Computed values

Formula, Space group, Functional, Remark, Energy relative to the composition-weighted average of SnGeSTe and SnGeSSe in their R3m forms [meV/atom]
Sn3Ge3S3Te2Se, "Cm, #8", hybrid DFT (HSE06), doubtful: it includes the strain energy of another functional's geometry, 0.163